{"compound": "NiMoO4·H2O", "space_group": "C2/c, monoclinic", "method": "r²SCAN+U", "V_zz at the Ni nucleus [×10²¹ V/m²]": 6.38, "EFG asymmetry (Ni)": 0.30, "Ni quadrupolar coupling constant C_Q (absolute value) [MHz]": 25.0, "highest ν_NQR(Ni) [MHz]": 12.7, "V_zz at the Mo nucleus [×10²¹ V/m²]": -3.12, "EFG asymmetry (Mo)": 0.98}
{"compound": "AuGeAs", "space_group": "C2", "method": "r²SCAN shifted to the HSE06 gap", "calculated excess of the optical onset over the energy gap [eV]": 0.32, "photon energy hν at the 10 per micron onset of direct absorption [eV]": 1.10, "direct-transition absorption coefficient α(589 nm) [per μm]": 45, "photovoltaic efficiency limit of a 0.5 μm film from direct optical transitions [%]": 10.2}
{"compound": "La2YbSnO6", "space_group": "R-3", "method": "r2SCAN meta-GGA", "density of states effective mass for electrons [m0]": 0.49, "effective conduction band density of states (300 K) [per cm³]": 8.7e+18, "energy of the next conduction band above the lowest one [eV]": 0.37, "valence-band separation E_v1 − E_v2 [eV]": 0.02}
{"compound": "AuSnP2", "space_group": "C2/m, monoclinic", "method": "r2SCAN meta-GGA", "density of states at the Fermi level with spin-orbit coupling [per eV per atom]": 0.24}
{"compound": "Ag2CuSbSe4", "space_group": "I-42m, tetragonal", "method": "r²SCAN+rVV10", "V_zz at the Ag nucleus [×10²¹ V/m²]": -5.12, "EFG asymmetry (Ag)": 0.00, "V_zz at the Cu nucleus [×10²¹ V/m²]": 3.05, "EFG asymmetry (Cu)": 0.00, "Cu quadrupolar coupling constant C_Q (absolute value) [MHz]": 16.2, "highest ν_NQR(Cu) [MHz]": 8.12}
{"compound": "BaGaB4O8(OH)·H2O", "space_group": "C2/c, monoclinic", "method": "r2SCAN meta-GGA", "hole effective mass along a* [m0]": 16, "m_h* (∥ c) [m0]": 22, "b-axis hole effective mass [m0]": 37}
{"compound": "CaNiGeSi2", "space_group": "I4mm, tetragonal", "method": "r2SCAN meta-GGA", "remark": "metallic, and in good metals electrons carry most of the heat", "Wiedemann–Franz estimate of κ_e at T = 300 K [W m-1 K-1]": 31, "K/G": 1.87, "longitudinal sound velocity v_L [km/s]": 6.07, "shear sound velocity [km/s]": 3.39, "average sound velocity [km/s]": 3.77, "Debye temp. [K]": 440, "lower limit of lattice thermal conductivity [W m-1 K-1]": 1.1}
{"compound": "BaSrInSbO6", "space_group": "F-43m, cubic", "method": "r2SCAN meta-GGA", "Ba 5p electron count per atom (filled states)": 5.9, "normalized first moment of the occupied Ba 5p projected density of states about the VBM [eV]": -10.23, "In 5s electron count per atom (filled states)": 0.5, "normalized first moment of the occupied In 5s projected density of states about the VBM [eV]": -5.73, "In 5p electron count per atom (filled states)": 0.8, "normalized first moment of the occupied In 5p projected density of states about the VBM [eV]": -3.61}
{"compound": "NbWMo", "space_group": "Fmm2, orthorhombic", "method": "r2SCAN meta-GGA", "small-sphere absorption in water over the 400–700 nm range [μm²/μm³]": 11, "small-sphere absorption in water over the 700–1350 nm range [μm²/μm³]": 3.8}
{"compound": "SrHg2", "space_group": "P6/mmm, hexagonal", "method": "r2SCAN meta-GGA", "NN Hg–Hg separation [angstrom]": 2.91, "shortest Sr–Hg distance [angstrom]": 3.50}
{"compound": "Cs2UTe4", "space_group": "I4/mmm", "method": "HSE06 hybrid DFT", "calculated bandgap energy [eV]": 0.00}
{"compound": "C13H6F5NO2", "space_group": "P-1, triclinic", "method": "r²SCAN + SOC", "r²SCAN bandgap including SOC [eV]": 2.87}